Computed values

Crystal, Space group, Case, Method, Remark, Result
WMoS4, C2/m, "sheet, 2 layers", DFT-LDA, -, CBM depth below vacuum 4.40 eV
CaZrGa₂Pb₂(010) slab, Amm2, 6.5 Å film, PET-MAD-S 1.6 (machine-learned potential), -, specific surface energy 0.93 J/m^2
Cd₄Hg₂Se₅S, P3m1, -, PET-OMat-S (machine-learned potential), -, Debye temperature derived from elastic moduli 173.3 K
cubic BaTiO3, Pm-3m, "Zr substituting for Ti, 1 in 8", DFT (PBEsol), -, unit-cell parameter a 4.011 Å; avg. dopant–NN distance (6 neighbors) 2.077 Å; relative change in volume per atom 2.033 %
Pt₂CuAl, P4/mmm, "Ag_Cu, 12.5% Ag", DFT (PBE), -, unit-cell parameter a 4.007 Å; unit-cell edge length c 3.561 Å; avg. dopant–NN distance (12 neighbors) 2.780 Å; relative change in volume per atom 1.282 %
Y2Ga2AlN5, Cm, -, DFT (PBEsol), -, density 5.776 g cm⁻³; average nearest-neighbor distance ⟨d_NN⟩ 2.010 Å; unit-cell parameter a 9.659 Å; unit-cell edge length b 4.561 Å; unit-cell edge length c 6.696 Å; lattice parameter β (conventional cell) 126.2 degrees
In10AlGaTe12, -, sheet, DFT-LDA, doubtful: it includes the strain energy of another functional's geometry, ΔE_mix vs. isostructural 2D In₅GaTe₆ and 2D In₅AlTe₆ -0.055 meV atom⁻¹
NbP(110) slab, I4₁md, 8.2 Å film, DFT (PBEsol), -, specific surface energy 2.50 J/m^2
V₂Cl₃Br₃, -, "S_Cl in a sheet, 8.33% S", r2SCAN meta-GGA, -, total spin moment m_s of the cell 15 μB; largest local spin magnetic moment μ_spin 1.756 μB
Ge₄Si₃C(010) slab, Cm, 5.6 Å film, SCAN, "doubtful: the cells may differ in a second way, such as a distortion that only some of them made, so their differences needn't come from the stated change", work function φ 4.82 eV
SiGe, P-6m2, -, SCAN, -, E_f 0.04 eV atom⁻¹
W₃MoS₈, Pmm2, "neutral V_W (site 2 of 3), 24-atom cell, from the pure elements", MACE-MPA-0+D3(BJ) (machine-learned potential), -, E_form 4.78 eV
Ba2S3, I41md, "(110) surface, 4.3 Å film", DFT (PBE), -, average nearest-neighbor distance ⟨d_NN⟩ 2.637 Å; film thickness (nucleus to nucleus) 2.082 Å; minimum nearest-neighbour distance 2.128 Å
TiSi, Cmmm, "Sc_Ti, 1 in 16", DFT (PBE), -, electronic DOS in a window of about ±0.4 eV centered on the Fermi energy 0.610 states/eV per atom
CdHgSe2, P3m1, "(11-20) surface, 8.8 Å film", HSE06 hybrid DFT, -, valence band maximum below the vacuum level 6.22 eV
HfV₂H₄, I4₁/a, -, optB86b-vdW, -, E_f -0.33 eV atom⁻¹